{"formula": "clean (100) surface of TiN", "case": "reaction Mo(PhEt)2 → Mo(PhEt)* + PhEt* (Mo(PhEt)2 = bis(ethylbenzene)molybdenum) at a full inhibitor layer of butanal (bound by butanal → C4H7O* + ½ H2; 5.6 per nm²), A = 1.78 nm², P = 10 Pa", "xc": "transition-state theory on r²SCAN+rVV10", "remark": "not checked against measurements; a structure isn't fully relaxed; a surface atom is drawn up, over an unknown barrier; from a constrained structure, not a true saddle; its electronic state is in doubt; the inhibitors move aside, over an unknown barrier; with estimated vibrations", "log10 of the attempt frequency for reaction from the adsorbed state in s⁻¹ at 250 °C": 12.8, "log k (base 10, k in s⁻¹) for the surface reaction from the adsorbed state at 250 °C": -63.2}
{"formula": "bare W(110) slab", "case": "reaction Mo(MeCp)(CO)2(NO) → Mo(MeCp)(CO)(NO)* + CO* (Mo(MeCp)(CO)2(NO) = dicarbonyl(methylcyclopentadienyl)(nitrosyl)molybdenum) at a full inhibitor layer of acetic acid (bound by AcOH → C2H3O2* + ½ H2; 7.4 per nm²), less one molecule per cell,, A = 1.48 nm², P = 10 Pa", "xc": "transition-state theory on r²SCAN+rVV10", "remark": "not checked against measurements; from a constrained structure, not a true saddle; other bonds change too; the inhibitors move aside, over an unknown barrier; the top may be a constrained point on the way into the layer; with estimated vibrations", "log10 of the attempt frequency for reaction from the adsorbed state in s⁻¹ at 250 °C": 8.9, "log k (base 10, k in s⁻¹) for the surface reaction from the adsorbed state at 250 °C": -13.7}
{"formula": "bare Mo(110) slab", "case": "reaction MoO2Cl2 → MoOCl2* + O* at a full inhibitor layer of butylphosphonic acid (bound by BuPO3H2 → PC4H10O3* + ½ H2; 5.9 per nm²), A = 1.54 nm², P = 10 Pa", "xc": "transition-state theory on r²SCAN+rVV10", "remark": "not checked against measurements; a structure isn't fully relaxed; from a constrained structure, not a true saddle; its electronic state is in doubt; the adsorbed precursor is ionized, so this holds only at about one per cell; the inhibitors move aside, over an unknown barrier; with estimated vibrations", "log10 of the attempt frequency for reaction from the adsorbed state in s⁻¹ at 400 °C": 11.5, "log k (base 10, k in s⁻¹) for the surface reaction from the adsorbed state at 400 °C": -27.2}
{"formula": "a-Si3N4 surface bearing 4.3 NH2 groups and 4.3 NH groups per nm²", "case": "reaction [C4H10N]H* + Ru(EtCp)2 → [C4H10N]Ru(EtCp)* + EtCpH (Ru(EtCp)2 = bis(ethylcyclopentadienyl)ruthenium) at a full inhibitor layer of butylamine (bound by BuNH2 → C4H11N*; 1.7 per nm²), less one molecule per cell,, A = 1.16 nm², P = 10 Pa", "xc": "transition-state theory on r²SCAN+rVV10", "remark": "not checked against measurements; from a constrained structure, not a true saddle; its edge-sharing tetrahedra may be unusually reactive; one patch of a glass that a learned potential made; the slab has a lower form; with estimated vibrations", "log10 of the attempt frequency for reaction from the adsorbed state in s⁻¹ at 250 °C": 12.9, "log k (base 10, k in s⁻¹) for the surface reaction from the adsorbed state at 250 °C": -32.8}
{"formula": "methyl-terminated amorphous SiO2 with residual OH (2.8 Si-CH3 and 1.4 OH per nm²), a model of SiOCH", "case": "reaction O-[C3H9Si]* + Ru(EtCp)2 → O-Ru(EtCp)* + [C3H9Si]EtCp (Ru(EtCp)2 = bis(ethylcyclopentadienyl)ruthenium) at a full inhibitor layer of (diethylamino)trimethylsilane (bound by SiMe3(NEt2) + H* → SiC3H9* + C4H11N; 0.7 per nm²), A = 1.45 nm², P = 10 Pa", "xc": "transition-state theory on r²SCAN+rVV10", "remark": "not checked against measurements; from a constrained structure, not a true saddle; one patch of a glass that a learned potential made; the slab may have a lower form; with estimated vibrations", "log10 of the attempt frequency for reaction from the adsorbed state in s⁻¹ at 250 °C": 13.2, "log k (base 10, k in s⁻¹) for the surface reaction from the adsorbed state at 250 °C": -28.3}
{"formula": "silicon (100) surface, 2×1 dimer reconstruction, with one hydrogen atom on each dimer atom", "case": "reaction Si(nPr)(OMe)3 → Si(nPr)(OMe)2* + OMe* (opening one of the surface's Si-Si bonds; Si(nPr)(OMe)3 = trimethoxy(propyl)silane), A = 1.18 nm², P = 10 Pa", "xc": "transition-state theory on r²SCAN+rVV10", "remark": "this method missed its lab check on sticking probabilities; with estimated vibrations", "log10 of the attempt frequency for reaction from the adsorbed state in s⁻¹ at 250 °C": 9.6, "log k (base 10, k in s⁻¹) for the surface reaction from the adsorbed state at 250 °C": -6.9}
{"formula": "amorphous HfO2 with 6.7 OH per nm²", "case": "reaction PhSH → SPh* + H* (by S-H scission; PhSH = benzenethiol), 1.19 nm² cell, gas at 10 Pa", "xc": "transition-state theory on r²SCAN+rVV10", "remark": "this method missed its lab check on sticking probabilities; one patch of a glass that a learned potential made; with estimated vibrations", "log10 of the attempt frequency for reaction from the adsorbed state in s⁻¹ at 250 °C": 12.6, "log k (base 10, k in s⁻¹) for the surface reaction from the adsorbed state at 250 °C": 12.4}
{"formula": "amorphous Al2O3 with 7.2 OH per nm²", "case": "reaction [C6H5N]H* + MoO2Cl2 → [C6H5N]MoO2Cl* + HCl at a full inhibitor layer of aniline (bound by aniline + OH* → C6H6N* + H2O; 4.5 per nm²), less one molecule per cell,, 1.11 nm² cell, gas at 10 Pa", "xc": "transition-state theory on r²SCAN+rVV10", "remark": "not checked against measurements; one patch of a glass that a learned potential made; the slab has a lower form; with estimated vibrations", "log10 of the attempt frequency for reaction from the adsorbed state in s⁻¹ at 400 °C": 13.2, "log k (base 10, k in s⁻¹) for the surface reaction from the adsorbed state at 400 °C": 7.8}
{"formula": "bare Pt(111) slab", "case": "reaction Ru(tmm)(CO)3 → Ru(tmm)(CO)2* + CO* (Ru(tmm)(CO)3 = tricarbonyl(trimethylenemethane)ruthenium), A = 1.07 nm², P = 10 Pa", "xc": "transition-state theory on r²SCAN+rVV10", "remark": "this method missed its lab check on sticking probabilities; its electronic state is in doubt; the adsorbed molecule has a nearly broken bond", "log10 of the attempt frequency for reaction from the adsorbed state in s⁻¹ at 250 °C": 13.4, "log k (base 10, k in s⁻¹) for the surface reaction from the adsorbed state at 250 °C": 10.9}
{"formula": "amorphous TiO2 surface with an OH density of 4.1 nm⁻²", "case": "reaction O-H* + MoCl5 → O-MoCl4* + HCl at a full inhibitor layer of ethanol (bound by EtOH + OH* → C2H5O* + H2O; 4.1 per nm²), less one molecule per cell,, A = 1.46 nm², P = 10 Pa", "xc": "transition-state theory on r²SCAN+rVV10", "remark": "not checked against measurements; from a constrained structure, not a true saddle; one patch of a glass that a learned potential made; the products lie above the transition state; with estimated vibrations", "log10 of the attempt frequency for reaction from the adsorbed state in s⁻¹ at 400 °C": 13.2, "log k (base 10, k in s⁻¹) for the surface reaction from the adsorbed state at 400 °C": 4.8}
{"formula": "bare Ru(0001) slab", "case": "reaction Ta(NMe2)5 → Ta(NMe2)4* + NMe2* (Ta(NMe2)5 = pentakis(dimethylamido)tantalum) at a full inhibitor layer of bis(dimethylamino)dimethylsilane (bound by SiMe2(NMe2)2 → SiC6H17N2* + ½ H2; 1.9 per nm²), less one molecule per cell,, A = 1.57 nm², P = 10 Pa", "xc": "transition-state theory on r²SCAN+rVV10", "remark": "not checked against measurements; an unconfirmed saddle; the inhibitors move aside, over an unknown barrier; with estimated vibrations", "log10 of the attempt frequency for reaction from the adsorbed state in s⁻¹ at 250 °C": 9.0, "log k (base 10, k in s⁻¹) for the surface reaction from the adsorbed state at 250 °C": 1.0}
{"formula": "bare Cu(111) slab", "case": "reaction [C6H5S]* + Ru(tmm)(CO)3 → [C6H5S]Ru(tmm)(CO)2* + CO (Ru(tmm)(CO)3 = tricarbonyl(trimethylenemethane)ruthenium) at a full inhibitor layer of benzenethiol (bound by PhSH → C6H5S* + ½ H2; 5.4 per nm²), less one molecule per cell,, A = 1.48 nm², P = 10 Pa", "xc": "transition-state theory on r²SCAN+rVV10", "remark": "not checked against measurements; a lower path may exist; from a constrained structure, not a true saddle; with estimated vibrations", "log10 of the attempt frequency for reaction from the adsorbed state in s⁻¹ at 250 °C": 13.0, "log k (base 10, k in s⁻¹) for the surface reaction from the adsorbed state at 250 °C": -30.0}